ordered Sn0.125Ge0.875 [P-43m, no. 215], dilute boron atom occupying a germanium lattice site (B_Ge) / r²SCAN (remark: with a chemical potential of 0.0 eV for the replaced atom) / impurity solution energy relative to its pure element: 1.02 eV
N4 Ti3 V1 [Pm-3m, no. 221], dilute oxygen atom occupying a nitrogen lattice site (O_N) / r²SCAN (remark: with a chemical potential of -2.14 eV for the replaced atom) / impurity solution energy relative to its pure element: -3.95 eV
C3 N1 Ta4 [Pm-3m, no. 221], Si in dilute solid solution / r²SCAN (remark: it replaces Ta; with a chemical potential of -1.38 eV for the replaced atom) / impurity solution energy relative to its pure element: 1.54 eV
TiSi2-type titanium digermanide, Sn in dilute solid solution / r²SCAN (remark: it replaces Ge; with a chemical potential of 0.0 eV for the replaced atom) / impurity solution energy relative to its pure element: 0.64 eV
In2 O1 Sc6 [Fm-3m, no. 225], Nb in dilute solid solution / r²SCAN (remark: it replaces In; with a chemical potential of -1.53 eV for the replaced atom) / impurity solution energy relative to its pure element: 0.47 eV
D023 MnPd3 [I4/mmm, no. 139], Au in dilute solid solution / r²SCAN (remark: it replaces Pd; with a chemical potential of -0.09 eV for the replaced atom) / impurity solution energy relative to its pure element: -0.26 eV
Ca1 Pt2 [P63/mmc, no. 194], Cu in dilute solid solution / r²SCAN (remark: it replaces Pt; with a chemical potential of -0.75 eV for the replaced atom) / impurity solution energy relative to its pure element: -0.12 eV
L12 scandium trialuminide, Si in dilute solid solution / r²SCAN (remark: it replaces Al; with a chemical potential of -0.33 eV for the replaced atom) / impurity solution energy relative to its pure element: 0.07 eV
CaGa4 [C2/m], dilute Zr solute / r²SCAN (remark: it replaces Ga; with a chemical potential of -0.17 eV for the replaced atom) / impurity solution energy relative to its pure element: 0.17 eV
Co16 Si7 Zr6 [Fm-3m, no. 225], P in dilute solid solution / r²SCAN (remark: it replaces Si; with a chemical potential of -1.77 eV for the replaced atom) / impurity solution energy relative to its pure element: -2.10 eV
Ag2 Ba1 Sn2 [I4/mmm, no. 139], Si in dilute solid solution / r²SCAN (remark: it replaces Sn; with a chemical potential of -0.35 eV for the replaced atom) / impurity solution energy relative to its pure element: 0.09 eV
Au1 N1 Sr2 [Cmcm, no. 63], Zn in dilute solid solution / r²SCAN (remark: it replaces Au; with a chemical potential of -0.93 eV for the replaced atom) / impurity solution energy relative to its pure element: -0.05 eV
Co1 Pd1 [Cmcm, no. 63], Au in dilute solid solution / r²SCAN (remark: it replaces Pd; with a chemical potential of -0.04 eV for the replaced atom) / impurity solution energy relative to its pure element: 0.31 eV
D019 Mn3Sn, Sc in dilute solid solution / r²SCAN (remark: it replaces Mn; with a chemical potential of 0.0 eV for the replaced atom) / impurity solution energy relative to its pure element: -0.66 eV
In5 Pr1 Rh1 [P4/mmm, no. 123], V in dilute solid solution / r²SCAN (remark: it replaces Rh; with a chemical potential of -1.67 eV for the replaced atom) / impurity solution energy relative to its pure element: 0.36 eV
Co1 Ga5 Sc3 [P-62m, no. 189], Mn in dilute solid solution / r²SCAN (remark: it replaces Co; with a chemical potential of -0.62 eV for the replaced atom) / impurity solution energy relative to its pure element: -0.08 eV
CsCl-type ruthenium monosilicide [Pm-3m, no. 221], Mn in dilute solid solution / r²SCAN (remark: it replaces Si; with a chemical potential of -1.3 eV for the replaced atom) / impurity solution energy relative to its pure element: -1.26 eV
CsCl-type ruthenium monoaluminide, Ni in dilute solid solution / r²SCAN (remark: it replaces Ru; with a chemical potential of -0.44 eV for the replaced atom) / impurity solution energy relative to its pure element: -0.72 eV
delta-WN [P-6m2], dilute Si solute / r²SCAN (remark: it replaces W; with a chemical potential of 0.0 eV for the replaced atom) / impurity solution energy relative to its pure element: 0.97 eV
ruthenium oxide [P42/mnm, no. 136], W in dilute solid solution / r²SCAN (remark: it replaces Ru; with a chemical potential of -1.38 eV for the replaced atom) / impurity solution energy relative to its pure element: -5.09 eV
HfTi7N8 [Fm-3m], dilute Al solute / r²SCAN (remark: it replaces Hf; with a chemical potential of -2.08 eV for the replaced atom) / impurity solution energy relative to its pure element: -0.72 eV
ditantalum silicide [I4/mcm, no. 140], P in dilute solid solution / r²SCAN (remark: it replaces Si; with a chemical potential of -1.64 eV for the replaced atom) / impurity solution energy relative to its pure element: -1.91 eV
Sc3PtSi3 [Pnma], dilute As solute / r²SCAN (remark: it replaces Si; with a chemical potential of -1.2 eV for the replaced atom) / impurity solution energy relative to its pure element: -1.68 eV
cubic titanium monocarbide, Cu in dilute solid solution / r²SCAN (remark: it replaces C; with a chemical potential of -0.93 eV for the replaced atom) / impurity solution energy relative to its pure element: 2.46 eV